Simulation summary

| Compound | Symmetry | Case | Functional | E_vac − EF [eV] |
|---|---|---|---|---|
| orthorhombic Co4Ni5Al | Cmmm, orthorhombic | (151) surface | r2SCAN meta-GGA | 4.96 |
| orthorhombic YPd2Si | Pnma, orthorhombic | (211) surface | GGA-PBEsol | 4.06 |
| tetragonal Pt2CuAl | I4/mmm, tetragonal | (114) surface | r2SCAN+rVV10 | 4.87 |
| Heusler Pd2HfSn | - | (331) surface | GGA-PBEsol | 4.48 |
| tetragonal ScGeO | P4/nmm, tetragonal | (101) surface | r2SCAN meta-GGA | 4.30 |
| tetragonal NiRhAs | P4/nmm, tetragonal | (110) surface, non-spin-polarized | r2SCAN+rVV10 | 4.73 |
| tetragonal ZrPd2 | I4/mmm, tetragonal | (001) surface | r2SCAN meta-GGA | 4.49 |
| cubic HfZn | Pm-3m, cubic | (221) surface | r2SCAN meta-GGA | 4.00 |
| trigonal Na3Ti8N12 | P-3m1, trigonal | (0001) surface | r2SCAN meta-GGA | 1.52 |
| tetragonal TiCoGa4Al | P4/mmm, tetragonal | (112) surface, non-spin-polarized | r2SCAN+rVV10 | 4.71 |
| tetragonal ScTi2N3 | P4/nmm, tetragonal | (110) surface | r2SCAN meta-GGA | 2.57 |
| orthorhombic Ta4Mo3Os | Pmmm, orthorhombic | (112) surface | r2SCAN meta-GGA | 4.63 |
| Pr3Sm2Ge3 | P4/m | (121) surface | r2SCAN meta-GGA | 2.73 |
| SrPt2As2 | I4/mmm | (101) surface | r2SCAN meta-GGA | 4.57 |
| Co3Al4 | R-3m | (01-12) surface | r2SCAN meta-GGA | 4.53 |
| Sc3Cu4Au | P4/mmm | (111) surface | r2SCAN meta-GGA | 3.67 |
| monoclinic Ba2Cu5Si2 | C2/m, monoclinic | (101) surface | r2SCAN meta-GGA | 3.14 |
| tetragonal Co5Pt4 | I4/mmm, tetragonal | (107) surface | r2SCAN meta-GGA | 4.99 |
| SrB3C3 clathrate | - | (211) surface | r2SCAN meta-GGA | 3.61 |
| Hf2C | P-3m1 | (01-13) surface | r2SCAN meta-GGA | 3.71 |
| orthorhombic Ni3Os2Al6 | Immm, orthorhombic | (001) surface, non-spin-polarized | r2SCAN meta-GGA | 4.80 |
| trigonal Th2O2S | P-3m1, trigonal | (10-12) surface | GGA-PBEsol | 2.71 |
| perovskite SrRhO3 | Pnma, orthorhombic | (121) surface | r2SCAN meta-GGA | 5.19 |
| tetragonal FeCoBe2 | I4/mmm, tetragonal | (105) surface | r2SCAN meta-GGA | 4.15 |
| trigonal Na2Sc6S9 | P-31m, trigonal | (2-1-12) surface | r2SCAN meta-GGA | 3.50 |
| trigonal TmAl2Ge2 | P-3m1, trigonal | (01-13) surface | r2SCAN meta-GGA | 4.14 |
| rhombohedral Ti12Pt2C6N5 | R-3m, rhombohedral | (0001) surface | r2SCAN meta-GGA | 4.30 |
| monoclinic TaNiPd4Au4 | C2/m, monoclinic | (100) surface, non-spin-polarized | r2SCAN meta-GGA | 4.77 |
| monoclinic Ta3Ag | C2/m, monoclinic | (001) surface | GGA-PBEsol | 4.14 |
| tetragonal LaSi2 | P4_2/mmc, tetragonal | (112) surface | r2SCAN meta-GGA | 3.69 |
| Ag3As2O7 | Pnma | (011) surface | r2SCAN meta-GGA | 6.64 |
| Nb3C2O2 | P-3m1 | (0001) surface | r2SCAN meta-GGA | 6.84 |